BaAg2GaSe4 in I222 was studied in r2SCAN+rVV10, where its unscreened free-electron (Drude) plasma energy equals 2.02 eV, its smallest eigenvalue of the unscreened plasma frequency tensor equals 1.78 eV, its energy of the lowest plasmon mode equals 13.82 eV, its solar absorptance α_s (opaque) equals 76 %, its VLT (10 nm film) equals 78 % and its hyperbolic window width equals 0.00 eV.